{"formula": "kieserite-type MgSeO₄·H₂O", "xc": "r2SCAN meta-GGA", "electron mass (at 2° from the normal to the ab plane) [m_e]": 0.61, "electron mass (across that direction) [m_e]": 0.54}
{"formula": "orthorhombic CaZnOSe", "sg": "Pnma, no. 62", "xc": "r2SCAN meta-GGA", "electron mass (along b) [m_e]": 0.23, "electron mass (along c) [m_e]": 0.26, "electron mass (along a) [m_e]": 0.31}
{"formula": "Li2HgO2", "sg": "I4/mmm", "xc": "r2SCAN meta-GGA", "electron mass (in the ab plane) [m_e]": 0.34, "electron mass (along c) [m_e]": 1.3}
{"formula": "rhombohedral Na₃Ag₃As₂ (sodium silver arsenide)", "sg": "R-3m, no. 166", "xc": "r2SCAN meta-GGA", "electron mass (in the ab plane) [m_e]": 0.14, "electron mass (along c) [m_e]": 1.9}
{"formula": "monoclinic CoSF", "sg": "P2/m, no. 10", "xc": "r2SCAN meta-GGA", "electron mass (along b) [m_e]": 1.1, "electron mass (at 20° from [10−1]) [m_e]": 1.1, "electron mass (at 6° from [101]) [m_e]": 2.4}
{"formula": "orthorhombic SnGe₃Se₄", "sg": "Pmn2₁, no. 31", "xc": "r2SCAN+rVV10", "electron mass (along a) [m_e]": 0.32, "electron mass (along b) [m_e]": 0.38, "electron mass (along c) [m_e]": 0.99}
{"formula": "KLiSrCl4", "sg": "P21/m", "xc": "r2SCAN+rVV10", "electron mass (along b) [m_e]": 0.42, "electron mass (at 5° from c) [m_e]": 0.43, "electron mass (at 5° from the normal to the bc plane) [m_e]": 0.57}
{"formula": "K3PbMn2Cl9", "sg": "P-3m1", "xc": "r2SCAN+U+rVV10", "electron mass (in the ab plane) [m_e]": 1.7, "electron mass (along c) [m_e]": 1.4}
{"formula": "SrHgNpI6", "sg": "P312", "xc": "r2SCAN+rVV10", "electron mass (in the ab plane) [m_e]": 8.2}
{"formula": "ZnThN2", "sg": "R-3m", "xc": "r2SCAN meta-GGA", "electron mass (in the ab plane) [m_e]": 1.1, "electron mass (along c) [m_e]": 0.62}
{"formula": "tetragonal HgCo(SCN)₄", "sg": "I-4, no. 82", "xc": "r2SCAN meta-GGA", "electron mass (in the ab plane) [m_e]": 5.0, "electron mass (along c) [m_e]": 9.3}
{"formula": "trigonal LiScSnF₆ (lithium scandium tin fluoride)", "sg": "P312, no. 149", "xc": "r2SCAN meta-GGA", "electron mass (in the ab plane) [m_e]": 1.3, "electron mass (along c) [m_e]": 1.4}
{"formula": "monoclinic Rb₂LaCeO₄ (rubidium lanthanum cerium oxide)", "sg": "P2/m, no. 10", "xc": "r2SCAN+U", "electron mass (at 8° from c) [m_e]": 0.65, "electron mass (at 8° from the normal to the bc plane) [m_e]": 0.75, "electron mass (along b) [m_e]": 0.78}
{"formula": "monoclinic K₂InUBr₆ (potassium indium uranium bromide)", "sg": "C2/m, no. 12", "xc": "r2SCAN+U", "electron mass (along b) [m_e]": 0.75, "electron mass (at 8° from c) [m_e]": 1.1, "electron mass (at 8° from the normal to the bc plane) [m_e]": 2.7}
{"formula": "C14H13N3O8", "sg": "P-1", "xc": "r2SCAN+rVV10", "electron mass (along a) [m_e]": 2.0}
{"formula": "orthorhombic BaAl₄O₇ (barium aluminum oxide)", "sg": "Pmn2₁, no. 31", "xc": "r2SCAN meta-GGA", "electron mass (along a) [m_e]": 0.42, "electron mass (along c) [m_e]": 0.43, "electron mass (along b) [m_e]": 0.43}
{"formula": "trigonal PbPtTeO₆", "sg": "P-31c, no. 163", "xc": "r2SCAN meta-GGA", "electron mass (in the ab plane) [m_e]": 1.7, "electron mass (along c) [m_e]": 1.5}
{"formula": "NaCa2AtO6", "sg": "P21/c", "xc": "r2SCAN meta-GGA", "electron mass (along b) [m_e]": 0.85, "electron mass (at 10° from the normal to the bc plane) [m_e]": 1.0, "electron mass (at 10° from c) [m_e]": 1.1}
{"formula": "rhombohedral GdGePO", "sg": "R-3m, no. 166", "xc": "r2SCAN+rVV10", "electron mass (in the ab plane) [m_e]": 0.32, "electron mass (along c) [m_e]": 1.4}
{"formula": "triclinic C₂₀H₁₀N₄O₂", "sg": "P-1, no. 2", "xc": "r2SCAN+rVV10", "electron mass (at 13° from the normal to the ac plane) [m_e]": 3.2, "electron mass (at 16° from the normal to the ab plane) [m_e]": 5.1, "electron mass (at 17° from a) [m_e]": 9.1}
{"formula": "LiZnPdF6", "sg": "P42nm", "xc": "r2SCAN meta-GGA", "electron mass (in the ab plane) [m_e]": 1.7, "electron mass (along c) [m_e]": 17}
{"formula": "orthorhombic Sr₂CoRhO₅ (strontium cobalt rhodium oxide)", "sg": "Cmc2₁, no. 36", "xc": "r2SCAN+U", "electron mass (along b) [m_e]": 4.3, "electron mass (along c) [m_e]": 14, "electron mass (along a) [m_e]": 29}
{"formula": "triclinic Ba₂MgMo₄O₁₀(SeO₃)₄", "sg": "P1, no. 1", "xc": "r2SCAN+U", "electron mass (at 7° from b) [m_e]": 22, "electron mass (at 15° from [10−1]) [m_e]": 50}
{"formula": "triclinic C₁₄H₆N₂O₄", "sg": "P-1, no. 2", "xc": "r2SCAN+rVV10", "electron mass (at 4° from [110]) [m_e]": 0.95, "electron mass (at 7° from [1−10]) [m_e]": 1.5, "electron mass (at 2° from the normal to the ab plane) [m_e]": 15}